HSE06 hybrid DFT predicts that W on In's site next to a vacancy of In in bixbyite In2O3 in Ia-3 (charge +1, spin 1/2, on the In site with 6 O at a mean 2.18 Å and the In site with 6 O at a mean 2.19 Å, about C1 symmetry, nucleus: In with 6 O at 2.07 to 2.30 Å, 2.3 Å from the atom with the most spin) (remark: this charge is never the stable one) has a NQCC of ¹¹⁵In of 106 MHz, a nuclear quadrupole coupling asymmetry η of 0.53, a Voronoi spin population of the atom of -0.006 electrons, a s contribution to the site's PAW-sphere spin magnetisation of -0.006 electrons, a local p-channel spin population (PAW-sphere projection) of -0.005 electrons and a d contribution to the site's PAW-sphere spin magnetisation of 0.002 electrons.